Simulation summary

[r2SCAN] monoclinic InGaZnO4 in P2/m, monoclinic, N-vacancy pair (N_O–V_O), with its cations ordered, on the O site with 2 Ga + 2 Zn neighbours at a mean 2.03 Å and the O site with 3 In + 1 Zn neighbours at a mean 2.12 Å, net spin 1 μB at charge +2 and 0 μB at charge +1, in a metastable form at charge +1 (remark: the pair isn't bound at some charges): mass-weighted displacement ΔQ between charge states +2 and +1 = 3.87 amu^½ Å, largest shift in atomic position between the relaxed +2 and +1 charge states = 0.25 Å
[ωB97M-V//ωB97X-D3(BJ)] gas-phase dissociation AlH2(NMe3) → AlH(NMe3) + H (remark: not checked against measurements): ΔE_diss(0 K) = 2.38 eV
[DD-r2SCAN] quartz (SiO2) in P3_221, trigonal, Sn-vacancy pair (Sn_Si–V_O), net spin 1 μB at charge +1 and 0 μB at charge 0 (remark: one charge is never the lowest (negative U); such values missed their lab check): reorganization energy in charge state +1, from the optimized geometry of charge state 0 = 2.48 eV, reorganization energy in charge state 0, from the optimized geometry of charge state +1 = 2.57 eV
[scalar-relativistic r2SCAN] Tc + In system (two neutral atoms in free space), lowest electronic state found, spin-unrestricted: difference between the numbers of majority- and minority-spin electrons at 0.8 Å = 0.00, difference between the numbers of majority- and minority-spin electrons at 0.9 Å = 0.00, difference between the numbers of majority- and minority-spin electrons at 1 Å = 0.00, difference between the numbers of majority- and minority-spin electrons at 1.1 Å = 0.00, difference between the numbers of majority- and minority-spin electrons at 1.2 Å = 0.00, difference between the numbers of majority- and minority-spin electrons at 1.3 Å = 0.00
[RPBE//rev-vdW-DF2] cleavage of chlorine from surface-bound SiClI3, with SiI3 and Cl both staying adsorbed, on tetragonal WSi2(112) terminated by silicon (remark: not checked against measurements; an adsorbate has partly split): surface reaction energy ΔE, each adsorbate in its own cell = -1.42 eV
[scalar-relativistic PBE0] Cl + Sr system (two neutral atoms in free space), lowest electronic state found, head-on collision, by centre-of-mass energy (remark: not checked against measurements): closest-approach distance at 1000 eV = 0.536 Å, closest-approach distance at 3000 eV = 0.3618 Å
[PBE0-D3(BJ)//ωB97X-D3(BJ)] gas-phase reaction CoCp(CO)2 + SiH(NH2)3 → CoH(CO)2 + Si(NH2)3(cyclo[CHCHCHCHCH]), second reactant: a molecular model of a hydride on nitride; surface modeled: silicon nitride (remark: not checked against measurements): molar reaction enthalpy Δ_rH at T = 298 K = 181.3 kJ mol⁻¹
[transition-state theory on HSE06-D3(BJ)//r2SCAN+rVV10] H-passivated Ge(001) (2×1) in which the first atom's dimer partner is one P atom, reaction H* + H* → H2(g) (recombinative desorption) at neighbouring atoms of two dimers in one row (Ge-H and Ge-H), no H on P, 2.56 nm² cell (remark: r2SCAN+rVV10 missed its lab check on barriers): log10 of the rate constant in s⁻¹ at 300 °C = -1.4, log10 of the rate constant in s⁻¹ at 400 °C = 0.8, log10 of the rate constant in s⁻¹ at 500 °C = 2.4
[PBEsol on r2SCAN geometries] rearranged form of amorphous Si3N4 with NH2 and NH, one impact of a neutral 35 eV Ar atom, incident along the normal, aimed at a point 0.1 Å from the middle of the widest gap between the top atoms, on a line that passes 1.87 Å from H 2.1 Å below the top and 0.54 Å from N 3.1 Å below the top, slab at 0 K, at the moment of the greatest force on the projectile (remark: not checked against measurements; one trajectory, not a mean; a learned potential made the glass): potential energy relative to the slab at rest and the projectile at infinity = 11.48 eV
[HSE06 + transition-state theory with a kT/h prefactor] near-interface Si dangling bond (back bonds: 2 N, 1 O) in Si2N2O on Si(001), 3.5 Å into the amorphous Si2N2O from interface 1, total charge 0, reaction: Si-H + HF → Si-F + H2 (remark: one path at one site in one model; not checked against measurements): lg(k_f/s⁻¹), ZPE-corrected, at 125 °C = -4.4, lg(k_f/s⁻¹), ZPE-corrected, at 400 °C = 2.9
[HSE06//r2SCAN+rVV10] initially bare α-Al2O3(0001) slab carrying 7.3 adsorbed HBr per nm², removal of one surface atom as H2O(g), 1.37 nm² cell (remark: not checked against measurements; a rebuilt layer, which a real surface needn't reach; an upper bound): removal energy at the easiest site found, with any ligands taken from the surface = 1.89 eV
[r2SCAN+rVV10//rev-vdW-DF2] conversion of the ring species cyclo[CCCH2CH2CCHCH2CH]* to cyclo[CCCH2CH2CCCH2CH]* with release of H* onto Rh(211) (remark: the same calculation in rev-vdW-DF2 missed its lab check; the slab's lower magnetic state isn't used): activation barrier relative to the adsorbed reactant = 0.28 eV
[B3LYP-D4/C-PCM] TS2 (Si(NH2)3-N(CH3)SiH3 + H3PO4, Si–N cleavage, SiCN cluster model, aq.), 3 further explicit waters, etchant at 1 mol/L, associative path; at this point: 2 H transfers: r(Si–N_leaving) = 1.817 Å, magnitude of the imaginary vibrational frequency = 1070 cm^-1
[ωB97X-D3(BJ)] gaseous TiClBr2, name: dibromochlorotitanium: zero-point energy = 0.087 eV
[ωB97M-V//ωB97X-D3(BJ)] reactant complex of the gas-phase reaction Al(CH3CH(CH3)O)(CH3)2 + SiH(NH2)3 → AlH(CH3CH(CH3)O)(CH3) + Si(CH3)(NH2)3, singlet; second reactant: a molecular model of a hydride on nitride; surface modeled: silicon nitride (remark: not checked against measurements): H_rel (298 K, separated reactants as zero) = -109.8 kJ mol⁻¹
[LAK on r2SCAN geometries] a-InGaZnO (In:Ga:Zn = 1:1:2), Ga atom (bonded to 4 O; 2.87 Å from the defect) at an O vacancy holding one H (charge -1; as H on metal; the missing O was bonded to 1 In, 1 Ga and 2 Zn; nearest metals Zn at 1.9 Å, Zn at 1.9 Å, In at 2.5 Å, Ga at 2.9 Å and In at 3.4 Å) (remark: such values missed their lab check; a learned potential made the glass; it may ionize in a larger cell; metals trap two of the electrons, and in HSE06 such forms are almost never as stable as charge +1; includes a lasting rearrangement of the glass): ⁷¹Ga NMR quadrupolar coupling parameter C_Q = 32.6 MHz
[r2SCAN-D4//ωB97X-D3(BJ)] gas-phase ion-pair formation e⁻ + Ru(allyl)2(CO) → Ru(allyl)(CO)⁺ + allyl⁻ + e⁻ (remark: not checked against measurements): thermochemical onset at 0 K = 9.51 eV
[HSE06] monoclinic HfO2 in P2_1/c, monoclinic, Ru replacing Hf, in its lowest form at each charge (remark: not checked against measurements): relaxation volume at charge -1, Fermi level at the top of the valence band = -0.2 Å³, relaxation volume in charge state -1 with the Fermi level at the conduction band minimum = -0.3 Å³
[PBEsol] bcc Mo Σ19[-111](532) STGB (remark: the same calculation in r2SCAN missed its lab check): grain boundary energy per unit area = 1.744 J/m^2
[LC-ωPBE-D3(BJ)/SMD//B3LYP-D4] the aqueous cleavage of the Si-H bond of Si(SiH3)F2-H (a cluster model of silicon) by OH⁻, 3 further explicit waters, etchant at 1 mol/L, associative path (remark: this method missed its lab check; the change with temperature is unreliable): log₁₀(k_TST/s⁻¹) per bond (80 °C, [etchant] = 1 M) = 1.1
[CCSD(T)//ωB97X-D3(BJ)] dissociative electron capture by gaseous GeFI3 to give GeFI2⁻ and atomic iodine (remark: not checked against measurements): thermochemical onset at 0 K = -1.38 eV
[ωB97M-V/SMD//B3LYP-D4] Ge-H bond cleavage in Ge(SiH3)F2-H (SiGe cluster model) by aqueous HF2⁻, 3 further explicit waters, etchant at 1 mol/L, associative path (remark: this method missed its lab check): Gibbs free energy of the reactant complex relative to the separated reactants at 25 °C = 10.5 kJ mol⁻¹, G(first intermediate, adduct) − G(separated reactants) at 25 °C = 8.1 kJ mol⁻¹, ΔG(IM2) relative to isolated reactants (adduct, T = 25 °C) = 58.3 kJ mol⁻¹, Gibbs energy of the third transition state relative to the separated reactants (Ge-H breaks and H transfer, 25 °C) = 103.8 kJ/mol, Gibbs free energy of the product complex relative to the separated reactants at 25 °C = -28.7 kJ mol⁻¹
[PBEsol ΔSCF on r2SCAN geometries] baddeleyite (ZrO2), Si-O pair (Si_Zr–O_i), charge -2, on the O site with 3 Zr at 2.05 to 2.16 Å, atom: Si with 4 O at 1.63 to 1.68 Å, part of the defect (remark: such values missed their lab check; the frozen core may make Si's shifts 10 to 20% too large): Si 2p XPS chemical shift vs. Si on the Zr site (q = 0) = -0.47 eV
[ωB97M-V/SMD//B3LYP-D4] HF2⁻-mediated Si–Si scission of SiH2(OH)-Si(GeH3)3 (a cluster representing SiGe) in aqueous medium, 3 further explicit waters, etchant at 1 mol/L, associative path (remark: this method missed its lab check): gas-phase electronic energy component of the Gibbs free energy of activation at 25 °C = -95.5 kJ mol⁻¹, implicit solvation contribution to the free energy barrier at 25 °C = 79.9 kJ mol⁻¹, zero-point energy contribution to the Gibbs free energy of activation at 25 °C = 12.9 kJ mol⁻¹, ΔH‡_thermal (25 °C, excl. ZPE) = -2.1 kJ mol⁻¹, activation entropy term −TΔS‡ at 25 °C = 61.3 kJ mol⁻¹
[rev-vdW-DF2] MoO2Cl2/Cu(100), clean surface, coverage 0.99 per nm², intact (remark: at best metastable, as a reacted form is lower in r2SCAN+rVV10): minimum Mo-Cu distance between adsorbate Mo and surface Cu = 2.57 Å
[r2SCAN+rVV10//rev-vdW-DF2] SiH2I(ads) → SiHI(ads) + H(ads) on Si-terminated C54-phase TiSi2(111) (remark: not checked against measurements): surface reaction energy ΔE, each adsorbate in its own cell = -0.24 eV
[ωB97M-V//ωB97X-D3(BJ)] gaseous AlOI, name: iodooxoaluminium: Al 3s weight in the excess-electron MO of the relaxed anion = 40 %, O 2p weight in the excess-electron MO of the relaxed anion = 18 %, I 5p weight in the excess-electron MO of the relaxed anion = 17 %, Al 3p weight in the excess-electron MO of the relaxed anion = 16 %, fraction of the relaxed anion's excess-electron orbital outside the occupied free-atom shells = 8 %, rms radius of the added electron's orbital at the anion equilibrium geometry = 2.2 Å
[rev-vdW-DF2] reaction Ir(C2H4)2(acac)(g) + 1/2 chd(g) → Ir(s) + Hacac(g) + 1/2 C6H6(g) + 2 C2H4(g), Hacac: acetylacetone (enol), acac: acetylacetonate, chd: 1,3-cyclohexadiene (remark: this method missed its lab check, putting depositions too far uphill): E_elec(products) − E_elec(reactants) = -0.60 eV, Gibbs free energy change at 200 °C for gaseous reactants and products each at 1 bar = -2.27 eV, Gibbs free energy change at 300 °C for gaseous reactants and products each at 1 bar = -2.59 eV, Gibbs free energy change at 400 °C for gaseous reactants and products each at 1 bar = -2.90 eV
[r2SCAN] a-InGaZnO (In:Ga:Zn = 4:1:1), Zn atom (bonded to 4 O; 3.64 Å from the defect) at an O vacancy holding one H (charge +1; as H on metal; the missing O was bonded to 2 In and 2 Ga; nearest metals Ga at 1.8 Å, Ga at 2.0 Å, In at 2.3 Å, In at 2.4 Å and Ga at 3.4 Å) (remark: not checked against measurements; a learned potential made the glass; without the cell's charged background, about 0.2 eV higher per unit of positive charge; with the core hole its sign may differ): Zn 1s BE shift (initial state only) vs. mean Zn BE of the defect-free film = 0.52 eV, initial-state ΔBE(Zn 1s) vs. the same atom without the defect = 0.12 eV
[CCSD(T)//PBE0-D3(BJ)] the gas-phase reaction ZnCl(NEtMe) → Zn(NEtMe) + Cl: enthalpy of bond dissociation at 298 K = 452.5 kJ mol⁻¹
[B2GP-PLYP-D3(BJ)//ωB97X-D3(BJ)] the gas-phase dissociative electron attachment e⁻ + SnCl3(NiPr2) → SnCl2(NiPr2)⁻ + Cl (remark: not checked against measurements): thermochemical onset at 0 K = 0.17 eV
[r2SCAN-D4//ωB97X-D3(BJ)] gas-phase dissociative ionization e⁻ + TaEtCl2 → TaEtCl + Cl⁺ + 2 e⁻ (remark: not checked against measurements; a ground state's spin is unsure): thermochemical onset at 0 K = 17.88 eV